Computed values

NiAu2F8 [C2] by r²SCAN+U+rVV10 -> electron m* (∥ a) 1.3 m0, me*[010] 2.3 m0
C12H14N4O6 [P-1] by r²SCAN+rVV10 -> me* (7° from [110]) 2.9 m0, me* (4° from [1−10]) 5.5 m0
Ni2CoMn3(PO4)6 [P1] by r²SCAN+U -> me* (3° from [11−1]) 4.6 m0, me* (4° from [1−11]) 7.5 m0
AgBiS2 [R-3m] by r²SCAN+rVV10 -> electron eff. mass (ab plane) 0.21 m0, electron effective mass me* along the c direction 3.0 m0
AtBa2H3 [P-3m1] by r2SCAN -> electron eff. mass (ab plane) 0.73 m0, electron effective mass me* along the c direction 0.44 m0
AgPdF6 [P-1] by r2SCAN -> conduction-band effective mass 28° off the ac-plane normal 8.4 m0, electron effective mass along a direction 39° from [001] 12 m0, me* (40° from a*) 18 m0
Br2ClNY2 [C2/m] by r²SCAN+rVV10 -> me*[010] 0.83 m0, electron m* at 16° relative to the a axis 1.3 m0, effective electron mass at 16° to the ab-plane normal 3.0 m0
MgNp3O12Rb2 [R-3m] by r2SCAN -> electron eff. mass (ab plane) 41 m0